At the HSE06 level, Ga on Si's site next to Zn on Si's site in diamond cubic Si [Fd-3m] (charge 0, spin 1/2, about Cs symmetry, nucleus: Si with 3 Si at 2.34 to 2.37 Å and 1 Ga at 2.38 Å, 4.53 Å from the atom with the most spin, mean of 2 alike) (remark: probably depends on the cell's size; the isotropic part lacks core polarization) shows a ²⁹Si principal hyperfine coupling constant (smallest in magnitude) of -0.15 MHz, a ²⁹Si A-tensor principal component of second-largest magnitude of -0.17 MHz and a ²⁹Si principal hyperfine coupling constant of largest magnitude of -8.93 MHz.